Computed values

Na3LiTe2 (space group Pn-3m) by PBEsol → volume per atom 29.8 Å^3/atom